tetragonal NbRu (110) with an orthorhombic PtSi (011) overlayer | r2SCAN+rVV10 | interfacial work of separation 4.06 J m-2 | shortest nearest-neighbour distance across the interface 2.28 Å | contact potential 0.546 eV
monoclinic ZnV2O6 (201) with a hexagonal MoTe2 (0001) overlayer | r2SCAN+rVV10 | interfacial work of separation 0.297 J m-2 | shortest nearest-neighbour distance across the interface 3.02 Å | interface dipole -1.24 eV
Pm-3m TbHg(100) on P63mc InN(10-10) | r2SCAN+rVV10 (remark: this method failed a lab check: work of separation) | interfacial work of separation 3.13 J m-2
C2/m NbAs2(001) on Fm-3m Li2Se(110) | r2SCAN+rVV10 (remark: this method failed a lab check: work of separation) | interfacial work of separation 0.886 J m-2